* Pd3Zn (space group Pmmn): DFT-r2SCAN average imaginary part of the interband relative permittivity (800–2500 nm) 43